{"compound": "tetragonal B₂PAs", "space_group": "No. 115", "system": "-3.6% uniaxial deformation along [100]", "method": "rMS-RPBEl", "strain-induced change in total energy [meV atom⁻¹]": 19.48, "uniaxial stress (tension positive) [GPa]": -13.81}
{"compound": "trigonal BaSr₂ZrAl₂O₉", "space_group": "No. 164", "system": "biaxial ε_∥ = +0.5%, (0001) plane", "method": "PET-OMat-S (machine-learned potential)", "strain-induced change in total energy [meV atom⁻¹]": 0.523, "avg. in-plane stress (+ = tension) [GPa]": 1.321}
{"compound": "tetragonal RuNiCuAl₂", "space_group": "No. 107", "system": "-1.2% uniaxial deformation along [110]", "method": "SevenNet-l3i5 (machine-learned potential)", "strain-induced change in total energy [meV atom⁻¹]": 1.196, "uniaxial stress (tension positive) [GPa]": -2.527}
{"compound": "trigonal In₄P₃As", "space_group": "No. 156", "system": "+2.4% uniaxial deformation along [0001]", "method": "vdW-DF3-opt2", "strain-induced change in total energy [meV atom⁻¹]": 4.394, "uniaxial stress (tension positive) [GPa]": 2.322}
{"compound": "monoclinic In₃Ga₂P₂Sb₃", "space_group": "No. 5", "system": "biaxial ε_∥ = +1.6%, (010) plane", "method": "PBEsol", "strain-induced change in total energy [meV atom⁻¹]": 3.436, "avg. in-plane stress (+ = tension) [GPa]": 1.172}
{"compound": "TiPd2", "space_group": "I4/mmm", "system": "+2% uniaxial strain along [100]", "method": "r2SCAN", "remark": "doubtful", "strain-induced change in total energy [meV atom⁻¹]": -4.282}
{"compound": "MnP-type NiSi", "space_group": "No. 62", "system": "biaxial ε_∥ = +1%, (100) plane", "method": "PET-OMAD-S (machine-learned potential)", "strain-induced change in total energy [meV atom⁻¹]": 1.498, "avg. in-plane stress (+ = tension) [GPa]": 2.049}
{"compound": "hexagonal Y₂O₃", "space_group": "No. 164", "system": "biaxial ε_∥ = +2.4%, (0001) plane", "method": "PET-MAD-S 1.6 (machine-learned potential)", "strain-induced change in total energy [meV atom⁻¹]": 13.49, "avg. in-plane stress (+ = tension) [GPa]": 6.450}
{"compound": "monoclinic Cs₅H₃F₂", "space_group": "No. 12", "system": "+2.4% (001) biaxial strain, out-of-plane dimension fixed", "method": "r2SCAN+D4", "strain-induced change in total energy [meV atom⁻¹]": 3.667, "avg. in-plane stress (+ = tension) [GPa]": 0.786}
{"compound": "tetragonal BaLaS₂F", "space_group": "No. 129", "system": "biaxial ε_∥ = +0.5%, (100) plane", "method": "r2SCAN", "strain-induced change in total energy [meV atom⁻¹]": 0.389, "avg. in-plane stress (+ = tension) [GPa]": 0.481}
{"compound": "hexagonal BaNiO₃", "space_group": "No. 186", "system": "+0.8% uniaxial deformation along [1-100]", "method": "r2SCAN", "remark": "doubtful", "strain-induced change in total energy [meV atom⁻¹]": 0.375, "uniaxial stress (tension positive) [GPa]": 1.132}
{"compound": "tetragonal BSi₂As", "space_group": "No. 122", "system": "biaxial ε_∥ = +1%, (100) plane", "method": "SOGGA", "strain-induced change in total energy [meV atom⁻¹]": 2.111, "avg. in-plane stress (+ = tension) [GPa]": 2.074}
{"compound": "LaYCu2S4", "space_group": "P-3m1", "system": "+1.5% biaxial strain in the (11-20) plane, other dimensions held", "method": "PBEsol", "strain-induced change in total energy [meV atom⁻¹]": 5.887, "avg. in-plane stress (+ = tension) [GPa]": 2.278}
{"compound": "SiC", "space_group": "Cmmm", "system": "+4.5% shear strain between [010] and [100]", "method": "MACE-MPA-0+D3(BJ) (machine-learned potential)", "remark": "doubtful: it relaxed to a cell whose proportions differ from the given one's by over 8%", "strain-induced change in total energy [meV atom⁻¹]": 0.495, "shearing stress [GPa]": 0.343}
{"compound": "K2SnHfSe4", "space_group": "P2/m", "system": "+1.12% shear strain between [100] and [010]", "method": "r2SCAN+SOC", "strain-induced change in total energy [meV atom⁻¹]": 0.349, "shearing stress [GPa]": 0.354}
{"compound": "rhombohedral Sr₄Te₃", "space_group": "No. 166", "system": "uniaxially strained by +2% along [11-20], zero transverse strain", "method": "r2SCAN", "strain-induced change in total energy [meV atom⁻¹]": 2.341, "uniaxial stress (tension positive) [GPa]": 0.896}